DFT results

| Compound | Space group | Theory | Intrinsic coercive field [MV/cm] |
|---|---|---|---|
| Ba2Bi2O5 | P21/c | a symmetry test for polarity (on r2SCAN's structure) | 0 |